Calculated properties

## bare W(110) vs. amorphous Si3N4 (4.3 nm⁻² NH2, 4.3 nm⁻² NH), initial uptake of HfI4 after the inhibitor bis(dimethylamino)dimethylsilane (100 Pa; a full layer wherever it stays), p_precursor = 10 Pa
transition-state theory on rev-vdW-DF2//r2SCAN+rVV10 (no better than guessing on published processes) results
remark: this method missed its lab check on sticking probabilities; first steps on ideal surfaces, not a film's selectivity; one patch of a glass that a learned potential made; the limits are for a further step that takes 1 s or no time; the slab has a lower form; this approach missed its lab check on selectivity; uptake on Si3N4 may be too high; uptake on W(110) is rough
lower limit of log10 of the uptake rate on W(110) over that on Si3N4 (150 °C): -15.3
lower limit of log10 of the uptake rate on W(110) over that on Si3N4 (250 °C): -13.3
lower limit of log10 of the uptake rate on W(110) over that on Si3N4 (350 °C): -11.8
upper limit of log10 of the uptake rate on W(110) over that on Si3N4 (150 °C): -9.7
upper limit of log10 of the uptake rate on W(110) over that on Si3N4 (250 °C): -8.8
upper limit of log10 of the uptake rate on W(110) over that on Si3N4 (350 °C): -8.2